r2SCAN with the gap of HSE06, with independent particles predicts that X1-gadolinium oxyorthosilicate has an optical constant k of the film at 193 nm of 0.00 and a film n at 193 nm of 2.20.
a thermal average over PBEsol's bands (fitted to HSE06's, with spin-orbit coupling) gives Hg1 Li2 Si1 Te4 in I4̄2m a HSE06 conductivity effective mass of electrons of 0.185 m₀.
r2SCAN+D4 predicts that a (011̄8)-oriented Ge2 La2 Se1 surface in R3̄m has an electron work function of 3.2 eV.
r2SCANh gives N2 Te1 Th2 in I4/mmm an ε∞ of 8.04, a lowest Γ-point optical vibrational wavenumber of 61 cm⁻¹ and a highest phonon frequency at Γ with the non-analytical term correction of 623 cm⁻¹.
r2SCAN gives the (100) face of nickel (Ni) in Fm3̄m an E_surf of 2.6 J m⁻². Experimentally, Ni (Fm-3m) has a mean surface energy of 1.86 J/m² (in ultra high vacuum or helium).
HSE06 gives Ca1 Mn2 O4 in Pbcm a HSE06 band gap reduction on ferromagnetic spin alignment of 0.71 eV and a FM-state bandgap (HSE06) of 3.05 eV.
r2SCAN predicts that β-ditantalum nitride has a K0 of 302 GPa. In the lab, Ta2N (phase not stated) shows a bulk modulus of 360 GPa.
r2SCAN+DMFT at 600 K with a fixed double counting, paramagnetic, with an assumed rate for phonons gives τ-manganese aluminum in P4/mmm a paramagnetic-state electrical resistivity at 600 K from dynamical mean-field theory of 145 μΩ cm and a DMFT thermopower in the paramagnetic state at 600 K of 0.0 μV K⁻¹.
the bands' velocities (r2SCAN, with PBEsol's spin-orbit correction) gives C1 Mo1 Ta1 in C2/m a r2SCAN plasma energy including any spin-orbit correction of 4.45 eV.
r2SCAN predicts that In1 N1 Y3 in Pm3̄m has a λ × mean-squared phonon energy of 162 meV² and an α²F-weighted log-average phonon energy from r2SCAN, including any correction for SOC of 21.4 meV.
Meep, on r2SCAN+rVV10 with the gap of HSE06 predicts that ordered Sn₀.₂₅Si₀.₇₅Te in R3m has a WGP extinction ratio at 248 nm of 20.9 dB and a WGP transmittance at 248 nm of 46 %.
r2SCAN predicts that lanthanum hafnate pyrochlore has a K0 of 176 GPa.